rutile SnO<sub>2</sub> in P4<sub>2</sub>/mnm, tetragonal, (001) face, 4.8 Å slab
functional: DFT (PBE)
calculated electronic band gap: 0.5 eV
lab value: SnO2 (P42/mnm): band gap 3.6 eV (n-type)

RbGeCl<sub>3</sub> in P2<sub>1</sub>/m, monoclinic, (100) face, 5.5 Å slab
functional: PBE+D3(BJ)
remark: doubtful: it includes the strain energy of another functional's geometry
E<sub>surf</sub>: 0.2 J m⁻²

VO<sub>2</sub>(R), (001) face, 4.2 Å slab
functional: r2SCAN meta-GGA
avg. NN distance r<sub>NN</sub>: 1.794 angstrom
distance between the top and bottom atomic planes of the slab: 2.768 angstrom
shortest interatomic distance d<sub>min</sub>: 1.781 angstrom

Hf<sub>3</sub>Zr<sub>4</sub>C<sub>2</sub>N<sub>5</sub> in I4mm, tetragonal, O at the N position (O<sub>N</sub>) (next to 1 Hf and 5 Zr), 20% O-doped
functional: RPBE
DOS within ~0.4 eV of E<sub>F</sub>: 0.297 states/eV per atom

HfO2 in Pca21, (100) surface, 7.8 Å film
functional: DFT (PBE)
remark: doubtful: it includes the strain energy of another functional's geometry
E<sub>surf</sub>: 1.2 J m⁻²

NaLiTaNbO<sub>6</sub> in R3, rhombohedral
functional: DFT (PBEsol)
density ρ: 5.850 g/cm3
avg. NN distance r<sub>NN</sub>: 1.974 angstrom
cell length a: 5.344 angstrom
c-axis length: 13.77 angstrom
mean interatomic distance between lithium and its 6 nearest neighbouring atoms: 2.213 angstrom
mean interatomic distance between sodium and its 6 nearest neighbouring atoms: 2.413 angstrom

HgCd<sub>2</sub>S<sub>2</sub>Se in P3m1, trigonal, (11-20) face, 6.3 Å slab
functional: DFT (PBEsol)
E<sub>vac</sub> − E<sub>CBM</sub>: 4.3 eV

TlBS<sub>3</sub> in P2<sub>1</sub>/c, monoclinic, (010) face, 11.8 Å slab
functional: r2SCAN meta-GGA
ionisation energy: 4.9 eV

Ga<sub>2</sub>AlAs<sub>2</sub>Sb in Pmn2<sub>1</sub>, orthorhombic, Sn at the Sb position (Sn<sub>Sb</sub>), 1/4 substitution
functional: DFT (PBE)
remark: doubtful: it includes the strain energy of another functional's geometry
ΔE<sub>sub</sub>: 0.8 eV

Sn<sub>2</sub>SeS in P4/mmm, tetragonal
functional: r2SCAN meta-GGA
remark: doubtful: it includes the strain energy of another functional's geometry
ΔH<sub>mix</sub> relative to SnSe (Fm-3m) and SnS (Fm-3m): 13.78 meV/atom

zinc-blende AlP in F-43m, neutral P vacancy, 54-atom cell, Al-rich
functional: PBE+D3
remark: doubtful: it includes the strain energy of another functional's geometry
energy of formation: 3.0 eV

MoAl<sub>12</sub> in Im-3, cubic, (001) face, 11.4 Å slab
functional: DFT-LDA
workfunction: 4.2 eV

B1 LiCl, (001) face, 10.3 Å slab
functional: PET-OMat-S (machine-learned potential)
E<sub>surf</sub>: 0.1 J m⁻²

δ-GaSe in P63mc, sheet, 2 layers
functional: SevenNet-l3i5+D3(BJ) (machine-learned potential)
cleavage energy: 0.3 J m⁻²

KCl, (110)-oriented slab, roughly 11 angstroms thick
functional: r2SCAN meta-GGA
ionisation energy: 6.1 eV

InGaSSe in Cm, monoclinic, Cl at the S position (Cl<sub>S</sub>), 1/9 substitution
functional: PBE+D3(BJ)
cell length a: 11.33 angstrom
lattice parameter b: 3.915 angstrom
c-axis length: 4.360 angstrom
doped-site bond distance d<sub>avg</sub>, averaged over the 3 nearest neighbours: 2.761 angstrom
relative variation of the volume per atom: -2.326 %